Computed values

| Formula | Space group | System | Method | Result | experiment |
|---|---|---|---|---|---|
| AlN (aluminum nitride) | Fm-3m | -3.6% biaxial strain in the (001) plane, other dimensions held | MEAM (force field) | ΔE vs. the undeformed cell 53.66 meV/atom; avg. in-plane stress (+ = tension) -31.37 GPa | - |
| zinc-blende aluminum arsenide | F-43m | +0.75% biaxial strain in the (001) plane | HSE06+BSE | refractive index at λ = 589 nm from the Bethe–Salpeter equation 3.431 | unstrained AlAs (zincblende, F-43m): refractive index = 3.178 (at 573 nm) |